Computed values

Calculations on a (110)-oriented surface of Ru3Si2V [P4/mmm, no. 123] (slab thickness = 6.2 Å) with DFT (PBEsol) yield a density of states within about 0.2 eV of the Fermi level of 0.582 states/eV per atom and a largest spin moment on one atom of 0.000 μB.